Simulation summary

At the PBE0-D3(BJ) level, gaseous Zn(acac)2(NMe3) (acac: acetylacetonato) shows a shortest Zn-O distance, centre to ligand of 2.011 Å, a maximum Zn-O distance between the central atom and its ligands of 2.026 Å, a central-atom-to-ligand Zn-N distance of 2.146 Å, an IAO partial charge of the central Zn atom of 1.52 e and a Bader charge of the central Zn atom of 1.38 e.

According to ωB97X-D3(BJ), gaseous Zn(OMe)2⁺ (doublet, cation of: dimethoxozinc) has a minimum center–ligand bond length r(Zn–O) of 1.726 Å, a longest centre–ligand distance r_max(Zn–O) of 1.889 Å and an O–Zn–O valence angle of 173 deg.

At the ωB97X-D3(BJ) level, gaseous Zn(OH)(hfac)⁺ (doublet, cation of: (hexafluoroacetylacetonato)(hydroxo)zinc) shows a minimum center–ligand bond length r(Zn–O) of 1.754 Å, a longest centre–ligand distance r_max(Zn–O) of 2.059 Å, a minimum bond angle θ(O–Zn–O) of 86 deg and a θ_max(O–Zn–O) of 147 deg.

According to ωB97X-D3(BJ), gaseous Zn(acac)2⁺ (doublet, cation of: bis(acetylacetonato)zinc) has a minimum center–ligand bond length r(Zn–O) of 1.891 Å, a longest centre–ligand distance r_max(Zn–O) of 2.036 Å, a minimum bond angle θ(O–Zn–O) of 88 deg and a θ_max(O–Zn–O) of 117 deg.